isotropic Eliashberg theory in r2SCAN gives intermetallic La4PtGa12 in Im-3m a T_c (isotropic Migdal–Eliashberg) of 0.2 K.
r²SCAN gives ordered Hg0.25Cd0.5Zn0.25Sb in Pc an average volume per atom of 28.2 A^3/atom.
r2SCAN+rVV10 gives PbGeS2 in P2_1/c an E_f of -0.48 eV atom⁻¹.
r2SCANh gives Bi2Ti2O7 in Ima2 an E_f of -2.42 eV atom⁻¹.
r2SCAN+U gives ZnNiO2 (zinc nickel oxide) in P4/mmm (temperature: 300, grain: 20) (remark: without scattering by spins) a lattice thermal conductivity along the most conductive direction at 300 K (BTE, r2SCAN+U) of 20.52 W m⁻¹ K⁻¹, an average lattice thermal conductivity of the isotopically pure crystal at 300 K (BTE, r2SCAN+U) of 20.30 W m⁻¹ K⁻¹, a r2SCAN+U phonon thermal conductivity in the a direction at 300 K from Boltzmann transport theory of 20.52 W m⁻¹ K⁻¹, a r2SCAN+U phonon thermal conductivity in the b direction at 300 K from the Boltzmann transport equation of 20.52 W m⁻¹ K⁻¹ and a c-axis lattice thermal conductivity at 300 K from the Boltzmann transport equation with r2SCAN+U of 18.72 W m⁻¹ K⁻¹.
r2SCAN, from the elastic constants predicts that AlGePN4 in I212121 has a longitudinal elastic wave velocity of the polycrystalline aggregate of 9.55 km s⁻¹, a polycrystalline shear wave velocity v_s of 5.37 km s⁻¹ and an elastic Debye temperature of 807 K.
r2SCAN, with independent particles predicts that Pb2V3O9 (lead vanadium oxide) in P-3m1 has a thin-film extinction coefficient (k) at λ = 365 nm of 2.35 and a n_film(365 nm) of 2.27.
HSE gives Cd2GeSiP4 in I-4 a computed energy gap of 2.08 eV.
r2SCAN+U gives FeNaPO4 in Pna2_1 a computed energy gap of 2.87 eV.
In experiments on Zn2GeO4 (R-3), the density is 4.823 g/cm³. r²SCAN gives Zn2GeO4 in I-42d a theoretical density of 5.27 g cm⁻³, a formation energy with respect to competing phases of 17 meV atom⁻¹ and a cohesive energy per atom of 4.33 eV atom⁻¹.
r2SCAN with independent particles and HSE06's gap gives Ge2Se3 in Cmcm a polarization anisotropy of the absorption onset of 0.40 eV, an ion-clamped dielectric constant within the independent-particle approximation (IPA) of 7.10, a theoretical maximum solar cell efficiency for a film 500 nm thick of 18.6 % and a linear absorption coefficient at a wavelength of 589 nm of 3.69 per μm.
HSE gives Th2S3 (thorium sulfide) in Pnma a computed energy gap of 0.00 eV.
rev-vdW-DF2 predicts that Mg3B2O2 in R-3m has an E_f of -1.69 eV atom⁻¹.
r²SCAN gives a (13-1)-oriented intermetallic Ba4Sr3LaPt2 surface in C2 a specific surface energy of 0.46 J/m².
r²SCAN predicts that intermetallic Pd2InSn in Fm-3m has a spin polarization of the current (negative for minority spin) of 0.00 %, a min. plasma freq. over all directions of 6.52 eV, a largest principal value of the plasma frequency tensor of 6.52 eV, a ρ × λ of 12.0 10⁻¹⁶ Ω m², a product of bulk resistivity and mean free path along the most favourable axis of 12.0 10⁻¹⁶ Ω m² and a resistivity times electron mean free path along the axis where the product is largest of 12.0 10⁻¹⁶ Ω m².
r2SCAN+U predicts that Ba6Lu2Ti4O17 (barium lutetium titanium oxide) in P6_3/mmc has a theoretical density of 6.10 g cm⁻³ and a formation energy with respect to competing phases of -18 meV atom⁻¹.